Calculated properties

α-cristobalite SiO2(101) with 4.9 Q³ silanols/nm², C atom (in C8H8O2Ru; bonded to 2 H and 2 C; one of 2 alike) of the adsorbed product of the step Ru(chd)(CO)3 → Ru(chd)(CO)2* + CO (chd = 1,3-cyclohexadiene), surface coverage 0.61 nm⁻² by PBEsol ΔSCF on r2SCAN+rVV10 geometries (remark: its lab check passed, but had no case like this; the product may have lower forms) => BE(C 1s) relative to E_vac of the surface prior to adsorption (single-line experimental calibration) 290.08 eV